Computed values

Task: estimate the DFT-r2SCAN result for HfZrMo4N6 (space group P312) (+1% biaxial strain in the (0001) plane).
Answer: D(E) averaged from about 0.4 eV below to about 0.4 eV above EF 0.305 states/eV per atom, E_strained − E_unstrained 3.948 meV atom⁻¹ and half-trace of the in-plane stress tensor (compression negative) 5.771 GPa

Task: estimate the DFT (LDA) result for ordered Hg0.25Zn0.75Te (space group Cm, No. 8).
Answer: hole eff. mass (directional harmonic avg.) 0.129 m_0